DFT results

With r²SCAN+rVV10, we obtain for SiMe3(NEt2) adsorbed on β-Si3N4(0001) with 6.0 F and 6.0 NH per nm² (coverage 0.67 per nm², intact) a minimum nonbonded H(ads)···H(surf) distance of 2.24 Å.
Calculations on Al_i in α-SnO (under the most favourable growth conditions for the dopant, Δμ_Al = -4.02 eV relative to the elemental phase) with r²SCAN+rVV10 with HSE06 band edges (remark: an unsure finite-size correction; a lower state may be missing; not checked against measurements) yield a formation energy at the VBM for charge state +1 of 4.24 eV and a defect formation energy E^f for a mid-gap Fermi level of 4.37 eV.
Calculations on the Si vacancy on Si/Ti-terminated FeB-type TiSi(010) (ideal cut) with DFT-r2SCAN (remark: not checked against measurements; uses lower magnetic states in which it wasn't relaxed; this ideal face wouldn't be stable in equilibrium) yield a Vineyard frequency prefactor, hop along [001] of 32 THz and a magnitude of the imaginary phonon frequency at the diffusion saddle point, along [001] of 3.6 THz.
Calculations on hexagonal wurtzite AlN with 8.33% anion-site As doping (fully relaxed Al48N44As4 supercell) with DFT-HSE06 yield a basal-plane static dielectric constant at fixed strain of 8.59 and a c-axis static dielectric constant, strain-clamped of 10.78.
With transition-state theory on optB88-vdW//r²SCAN+rVV10, we obtain for tetrakis(dimethylamido)hafnium adsorbed on a full inhibitor layer of 1,3-dimethylimidazol-2-ylidene (bound by IMe → C5H7N2* + ½ H2; 3.4 per nm²) on pristine Cu(111) (1.48 nm² surface unit cell) (remark: not checked against measurements; with estimated vibrations) an Arrhenius E_des for intact molecular desorption at 250 °C of 0.82 eV, a log10 of the rate coefficient for molecular desorption in s⁻¹ at 150 °C of 9.3, a log10 of the rate coefficient for molecular desorption in s⁻¹ at 250 °C of 11.2 and a log10 of the rate coefficient for molecular desorption in s⁻¹ at 350 °C of 12.4.
With one-shot HSE06 on r²SCAN+rVV10 orbitals and geometries, we obtain for a freestanding (101)-oriented tetragonal HfO2 (P42/nmc) thin film with a thickness of 6 cation layers (Miller indices based on a 3.6 × 3.6 × 5.2 Å unit cell, unpassivated, 2 Sm_Hf + 1 V_O per 45 Å² cell, Sm in the surface cation layer) (remark: not checked against measurements; the doped film is only metastable; the k-mesh can miss a band edge; 4f levels left out) an ionization energy of the surface near the dopants of 7.67 eV, an ionization energy at the surface far from the dopants of 7.88 eV, an electron affinity Eea of the film face nearer the dopant atoms of 1.91 eV, a χ (surface far from the dopants) of 2.12 eV and a computed energy gap (counting any surface states) of 5.76 eV.
Calculations on crystalline InGaZnO4 (R3m) at a substitutional Al doping level of 1.4×10²¹/cm³ (Zn-site fraction 11.1%) (crystal with separate Ga and Zn layers, neutral dopants in a periodic supercell, undoped r2SCAN lattice parameters, without SOC) with HSE06 on r²SCAN geometries (remark: not checked against measurements) yield an electron Fermi energy (EF − Ec) from the unperturbed host band structure at the same carrier concentration of 1.329 eV and a rigid-band density of states at the Fermi level of the undoped host at the same electron concentration of 2e+21 per eV per cm³.
With r²SCAN ΔSCF, we obtain for an O atom (neighbours Ga at 1.86 Å (which has 5 O), Zn at 1.94 Å (4 O), In at 2.13 Å (5 O); 2.62 Å from the defect) at an O vacancy (charge 0; the missing O was bonded to 2 Ga and 1 Zn; nearest metals Zn at 1.6 Å, Ga at 1.8 Å, Ga at 1.8 Å, Zn at 3.2 Å and In at 3.4 Å) in a-InGaZnO4 (cooling rate 270 K/ps) (remark: not checked against measurements; a learned potential made the glass) an O 1s core-level binding energy shift relative to the O average in the defect-free film of 0.05 eV.
With DD-RSH-CAM, we obtain for P_Ga in β-Ga2O3 [C2/m, monoclinic] (Wyckoff position 4i, 4-fold coordinated by O, average bond length 1.85 Å) (remark: a further charge may be stable) a highest stable charge state of 2 e and a lowest stable defect charge state of 0.00 e.
With r²SCAN+rVV10, we obtain for tungsten at the coincidence interface joining Ru(0001) to a graphene bilayer (one solute in every 0.82 nm², 13:16 surface cells coincident, 13.9° twist, graphene lattice strained by -1% and -1%) (remark: the same calculation in r2SCAN missed its lab check; an idealized interface, with no sites tried inside the graphene) a free-surface minus interface segregation energy per solute atom (Rice-Wang, negative = embrittling), with the solute on the Ru fracture surface of 0.05 eV and a change in work of separation per unit area (solute on the Ru fracture surface) of 0.01 J/m².
With DFT-HSE06, we obtain for P_N in w-AlN (charge +3, spin 1/2, about C1 symmetry, nucleus: Al with 4 N at 1.87 to 2.01 Å, 3.06 Å from the atom with the most spin) (remark: a lower, rearranged state exists) an aluminum-27 nuclear quadrupole coupling eQV_zz/h of 10.8 MHz, an asymmetry parameter of the electric-field-gradient (EFG) tensor of 0.15, a ∫(ρ↑ − ρ↓) dV over the atom's Voronoi cell of 0.007 electrons, a l = 0 projected spin population in the atom's PAW sphere of 0.001 electrons, a l = 1 component of the spin population in the atom's PAW sphere of 0.004 electrons and a d-orbital spin population in the atom's PAW sphere of 0.001 electrons.
Calculations on brookite-phase TiO2 with 2 boron substituted for titanium and 1 oxygen vacancy for every 16 formula units (relaxed to zero stress, lowest-energy configuration sampled, SG P1) with HSE06 on r²SCAN+rVV10 geometries (remark: not checked against measurements; the brookite cell's phonons weren't tested) yield a computed energy gap of 4.00 eV.
Calculations on an Al(N)3 dangling-bond defect near the interfaces of Si3N4 with the polar faces of Al0.25Ga0.75N (0.7 Å into the Al0.25Ga0.75N from interface 1, the metal face, (0001), of Al0.25Ga0.75N against Si3N4, total charge 0, reaction: among the atoms of Al-H + HF, a step that breaks Al-H and N-H and forms H-H) with r²SCAN + harmonic transition-state theory (remark: one path at one site in one model; a more direct path may be much lower; only H's modes are counted; no tunnelling; not checked against measurements) yield a kH/kD for the forward reaction at 125 °C of 3.6, a kH/kD for the forward reaction at 400 °C of 2.2, a H/D KIE for the reverse step at 125 °C of 2.7 and a H/D KIE for the reverse step at 400 °C of 2.2.
Calculations on Ga_Ti in rutile TiO2 (charge -1, atom: Ti with 6 O at 1.90 to 2.05 Å, 3.5 Å from the defect) with PBEsol ΔSCF on r²SCAN geometries (remark: such values missed their lab check, which had only other elements) yield a Ti 2p XPS chemical shift relative to the defect-free host of -0.04 eV.
Calculations on a freestanding (101)-oriented tetragonal Hf0.5Zr0.5O2 (P42/nmc) thin film with a thickness of 5 cation layers (bare slab biaxially strained by -1.5%, Hf and Zr on alternating cation planes, indices based on a 3.6 × 3.6 × 5.2 Å unit cell) with one-shot HSE06 on r²SCAN+rVV10 orbitals and geometries (remark: this method missed its lab check; the k-mesh can miss a band edge) yield a bulk-referenced IP on the positive side of the polarization of 8.38 eV and an ionisation energy from the bulk band edge (polarisation's negative face) of 8.45 eV.
Calculations on a Zn atom (bonded to 5 O at 1.91 to 2.49 Å) in amorphous GaZnO_x (Ga/Zn = 2/1) (pristine, quenched model 2) with LAK on r²SCAN geometries (remark: such values missed their lab check; a learned potential made the glass) yield a C_Q (e²qQ/h) of ⁶⁷Zn of -28.5 MHz.
Calculations on bis(ethylbenzene)molybdenum adsorbed on a full inhibitor layer of acetic acid (bound by AcOH → C2H3O2* + ½ H2; 7.4 per nm²) on bare W(110) (1.48 nm² cell) with transition-state theory on r²SCAN+rVV10 (remark: not checked against measurements; with estimated vibrations) yield an Arrhenius E_des for intact molecular desorption at 250 °C of 0.65 eV, a log10 of the prefactor of molecular desorption in s⁻¹ at 250 °C of 18.4, a log10 of the rate coefficient for molecular desorption in s⁻¹ at 150 °C of 10.7 and a log10 of the rate coefficient for molecular desorption in s⁻¹ at 250 °C of 12.2.
Calculations on an O vacancy in amorphous In-Ga-Zn oxide (In:Ga:Zn = 1:1:4) (156-atom sample no. 3) with HISS + transition-state theory with r²SCAN prefactors (remark: a learned potential made the glass; not checked against measurements; the highest saddle's energy is only estimated) yield a log10 of the defect diffusivity in cm²/s, charge +2, 100 °C of -23.6, a log10 of the defect diffusivity in cm²/s, charge +2, 200 °C of -18.9, a log10 of the defect diffusivity in cm²/s, charge +2, 300 °C of -15.8 and a log10 of the defect diffusivity in cm²/s, charge +2, 400 °C of -13.7.
Calculations on V_O in monoclinic HfO2 (O site in a shell of 4 Hf, mean radius 2.20 Å, charge states +1 and 0 with net moments of 1 μB and 0 μB respectively, the +1 state being metastable) with HISS (remark: such values missed their lab check) yield a lattice relaxation energy in charge state +1, starting from the relaxed structure of charge state 0 of 1.07 eV, a SHR in charge state +1, from the geometry of charge state 0 of 32, an effective phonon frequency ħΩ for charge state +1 in the +1/0 configuration coordinate diagram of 27 meV, a lattice relaxation energy in charge state 0, starting from the relaxed structure of charge state +1 of 1.06 eV, a SHR in charge state 0, from the geometry of charge state +1 of 31 and an effective phonon frequency ħΩ for charge state 0 in the +1/0 configuration coordinate diagram of 28 meV.
Calculations on an N atom (in C6H19AlN3; bonded to H, 2 C and Al; donating an H bond to O) of reacted Al(NMe2)3 (turned into C6H19AlN3 (with H from the slab, on O)) on α-cristobalite SiO2(101) with 4.9 Q³ silanols/nm² (adsorbate coverage of 0.61 per nm²) with HSE06 ΔSCF on r²SCAN+rVV10 geometries (remark: not checked against measurements; other products may be lower) yield a ΔEB(N 1s) relative to N bonded to 2 C and Al in Al(NMe2)3(g) of 3.00 eV.
Calculations on OH on a-Al2O3 with 7.2 F per nm² (adsorbed without dissociation, 0.90/nm²) with r²SCAN+rVV10 (remark: not checked against measurements; one small patch, and a learned potential made the glass; the surface is metastable, as it has a lower form) yield an adsorption energy (negative if bound) of -2.11 eV.
With DFT (LDA), we obtain for polar orthorhombic (Pca21) Hf0.5Zr0.5O2 with Ga on 6.25% of the cation sites and compensating vacancies on 1.56% of the O sites (one Hf15Zr15Ga2O63 quasi-random supercell as a single-domain (001) film, equibiaxial strain of -2%, Voigt axes set with 1 on the long axis and 3 on the polarization vector counted from the fluorite structure) (remark: not checked against measurements) an e33 of -0.55 C/m², an e31 of -0.04 C/m², an e32 of -1.47 C/m², an e15 of 0.11 C/m² and an e24 of 1.06 C/m².
Calculations on the aqueous cleavage of the B-O bond of [B(OH)F2-OSiH3]⁻ (a cluster model of borosilicate glass) by H3PO4 (with 3 extra water molecules treated explicitly, 1 mol L⁻¹ etchant, via a dissociative pathway) with ωB97M-V/C-PCM//B3LYP-D4 (remark: this method missed its lab check; the change with temperature is unreliable; rough, as its top isn't a saddle) yield a common logarithm of the transition-state theory (TST) rate per bond per second in 1 molar etchant at 80 °C of 2.8 and a common logarithm of the transition-state theory (TST) rate per bond per second in 1 molar etchant at 160 °C of 3.0.
With RPBE on rescaled rev-vdW-DF2 geometries, we obtain for the Si-terminated TaSi2(10-12) surface with one Si atom at 4.2 Å depth replaced by Ag (remark: the same calculation in rev-vdW-DF2 missed its lab check on pure metals) a reaction energy ΔE for host + Ag(s) → Ag-substituted host + Si(s) of 2.37 eV.
Calculations on a 6-atom Ta cluster on the bare, p(2×2)-reconstructed Si(100) surface with buckled dimers (without surface reaction) with r²SCAN+rVV10 (remark: this method missed its lab check; an atom lies within the surface; a larger cell may hold a lower, longer shape; rests on an intact structure that is metastable against reacting with the surface; the flat form isn't level) yield an energy of the heaped or upright form less the flat-lying form of 0.50 eV.
With B2GP-PLYP-D3(BJ)//ωB97X-D3(BJ), we obtain for the dissociation of NbOBr into NbO and Br in the gas phase (remark: not checked against measurements) a bond dissociation energy D_0 of 3.93 eV.
With harmonic transition-state theory on optB88-vdW//rev-vdW-DF2, we obtain for H2O* + I* → HI* + OH* over the Ni-terminated δ-Ni2Si (100) surface (cell axes b < a < c) (remark: the same calculation in rev-vdW-DF2 missed its lab check on barriers) a log10 of the forward rate constant in s⁻¹ at 200 °C, per site at unit coverages of 0.0, a log10 of the forward rate constant in s⁻¹ at 300 °C, per site at unit coverages of 2.0, a log10 of the forward rate constant in s⁻¹ at 400 °C, per site at unit coverages of 3.4 and a log10 kb (s⁻¹ per site, unit coverages) at 300 °C of 11.9.
With r²SCAN+rVV10//rev-vdW-DF2, we obtain for *HCHO → *CH2 + *O on the Al/Rh-terminated RhAl(110) facet (remark: the same calculation in rev-vdW-DF2 missed its lab check) an activation energy from the adsorbed reactant of 0.50 eV and an ETS relative to the gas-phase reactant of -0.91 eV.
Calculations on a C atom (bonded to H, 2 C and Mg; one of 3 alike) of intact adsorbed MgCp2 on clean Si-Co-Si trilayer-terminated CoSi2(111) (adsorbate coverage of 0.91 per nm²) with PBEsol ΔSCF on r²SCAN+rVV10 geometries (remark: not checked against measurements; partly dissociated, with a bond stretched by over 18%) yield a core-level C 1s binding-energy shift (relative to C bonded to H, 2 C and Mg in gaseous MgCp2, after adding the adsorbate-free surface's work function) of -0.25 eV.
With rev-vdW-DF2, we obtain for the reaction RuH2(PF3)4(g) + Al(CH3)3(g) + 1/2 H2(g) → RuAl(s) + 4 PF3(g) + 3 CH4(g) (remark: this method missed its lab check, putting depositions too far uphill) a reaction energy (electronic) of -1.14 eV, a ΔG at 200 °C with each gas at 1 bar of -4.04 eV, a ΔG at 300 °C with each gas at 1 bar of -4.64 eV and a ΔG at 400 °C with each gas at 1 bar of -5.21 eV.
With HISS, we obtain for F on O's site in amorphous Ga-Zn oxide (Ga:Zn = 1:5) (at an O site originally bonded to Ga at 1.81 Å, Zn at 1.86 Å, Zn at 1.92 Å) (remark: a learned potential made the glass; not checked against measurements; one site in one model; the ion has left its site, so it's more like an interstitial near a neutral vacancy) a (1+/1−) level's depth below the conduction band minimum of -0.10 eV.
Calculations on an extra Mo atom in amorphous HfAl2O5 (charge 0, mean over cells' lowest sites) with DFT-r2SCAN (remark: a learned potential made the glass) yield a Bader charge of Mo of 0.81 e and a spin moment of the whole cell (N↑ − N↓) of 1 μ_B.